First-principles data

crystal & space group & observed & functional & result \\
\hline
Sc2Mo3O12 & Ia-3d & - & r²SCAN & ρ 3.34 g/cm^3; decomposition energy (negative if stable) 51 meV/atom; cohesive energy Ec 6.07 eV per atom \\
O6 Sb2 W1 & P2_1/c, #14 & O6 Sb2 W1 (tungstibite, P21212): density 6.9 g/cm³ (single crystal) & r²SCAN & ρ 6.76 g/cm^3; decomposition energy (negative if stable) -21 meV/atom; cohesive energy Ec 5.18 eV per atom \\
Li1 Mg7 N16 Y1 Zn15 & P3m1, #156 & - & r²SCANh & ρ 5.58 g/cm^3 \\
N3 Sc1 Ti2 & Immm, #71 & - & r²SCAN & ρ 5.05 g/cm^3; decomposition energy (negative if stable) 18 meV/atom; cohesive energy Ec 6.63 eV per atom; D(EF) 0.34 per eV per atom \\